{"compound": "As dangling bond (backed by two Ga) with added F near the interface of Al2O3 on As-terminated GaAs(001)", "system": "top interface Al2O3/GaAs(001) with As termination, no. 1, 0.7 Å on the GaAs side", "method": "HSE06", "remark": "one site in one model; the site was built around H, so may be tight; a lower structure may be missing; the passivant doesn't stay bonded at the defect; the defect moves or rebonds away from this site; not checked against measurements", "ΔE_rxn for passivation at EF = (EC + EV)/2 of GaAs (molecular F2 reservoir, negative = exothermic) [eV]": -4.63, "passivation energy using HF, liberating 1/2 H2, negative when exothermic, with EF at gap centre of GaAs [eV]": -1.73}
{"compound": "an As vacancy with added F near the interface of Al2O3 on In-terminated InAs(001)", "system": "2.0 Å into the InAs from interface 1, the upper cation-terminated (001) face of InAs against Al2O3", "method": "HISS", "remark": "one site in one model; includes a wider rearrangement of the stack; the defect moves or rebonds away from this site; its depth differs with its charge; not checked against measurements", "ΔE_rxn for passivation at EF = (EC + EV)/2 of InAs (molecular F2 reservoir, negative = exothermic) [eV]": -3.38, "passivation energy using HF, liberating 1/2 H2, negative when exothermic, with EF at gap centre of InAs [eV]": -0.34}